First-principles data

## YGe3 in Cmcm
anisotropic Eliashberg theory in PBEsol results
superconducting transition temperature from anisotropic Eliashberg theory: 2.2 K

## CaLaMg2 in Fm-3m
anisotropic Eliashberg theory in PBEsol results
superconducting transition temperature from anisotropic Eliashberg theory: 0.3 K

## MoH2 in Fm-3m
anisotropic Eliashberg theory in PBEsol results
superconducting transition temperature from anisotropic Eliashberg theory: 10.4 K

## LiPdAl2 in Fm-3m
anisotropic Eliashberg theory in PBEsol results
superconducting transition temperature from anisotropic Eliashberg theory: 0.0 K

## ThBeGa2B in I4mm
anisotropic Eliashberg theory in PBEsol results
superconducting transition temperature from anisotropic Eliashberg theory: 0.5 K

## Ru2BeAl in Fm-3m
anisotropic Eliashberg theory in PBEsol results
superconducting transition temperature from anisotropic Eliashberg theory: 8.4 K

## Hf2Ta5In in P4/mmm
anisotropic Eliashberg theory in PBEsol results
superconducting transition temperature from anisotropic Eliashberg theory: 6.7 K

## CaTaN2 in R-3m
anisotropic Eliashberg theory in PBEsol results
superconducting transition temperature from anisotropic Eliashberg theory: 11.4 K

## MgHfBi in P4/nmm
anisotropic Eliashberg theory in PBEsol results
superconducting transition temperature from anisotropic Eliashberg theory: 0.0 K

## Pd2PtAg in Cmmm
anisotropic Eliashberg theory in PBEsol results
superconducting transition temperature from anisotropic Eliashberg theory: 0.0 K

## Li2HgPb in Fm-3m
anisotropic Eliashberg theory in PBEsol results
superconducting transition temperature from anisotropic Eliashberg theory: 2.7 K

## LuAuGe in P63mc
anisotropic Eliashberg theory in PBEsol results
superconducting transition temperature from anisotropic Eliashberg theory: 0.0 K